r2SCAN+SOC predicts that tungsten at the niobium position in C4NbTa4Ti3 (P3m1) (1 in 4) (remark: doubtful: it includes the strain energy of another functional's geometry) has a substitution energy of 0.58 eV.
DFT (LDA) gives Pb substituting for Al (site 3 of 4) in ScHf3Al8 (P3m1) (1 in 24) (remark: doubtful: it includes the strain energy of another functional's geometry) a substitution energy of 1.86 eV.
TM gives sulfur at the nitrogen position (site 3 of 4) in C3Hf5N4Zr2 (Cm) (1 in 12) (remark: doubtful: it includes the strain energy of another functional's geometry) a substitution energy of 1.89 eV.
vdW-DF gives tin at the antimony position (site 4 of 4) in AlAs2Ga5Sb4 (Pmm2) (1 in 8) (remark: doubtful: it includes the strain energy of another functional's geometry) a substitution energy of 0.79 eV.
r2SCAN+rVV10 predicts that nitrogen at the oxygen position in NiO3Ti (R3c) (1 in 24) (remark: not the ground state; doubtful: it includes the strain energy of another functional's geometry) has a substitution energy of 4.21 eV.
hybrid DFT (HSE06) gives nickel at the molybdenum position in A15 Mo3Si (Pm-3n) (1 in 24) a substitution energy of 1.51 eV.
PET-OMAD-S (machine-learned potential) predicts that phosphorus at the tellurium position in InSTe (Cmcm) (1 in 12) has a substitution energy of 0.56 eV.
r2SCAN+D3(BJ) gives Te substituting for Se (site 2 of 6) in HfZrTaSe6 (P3m1) (1 in 24) a substitution energy of 1.00 eV.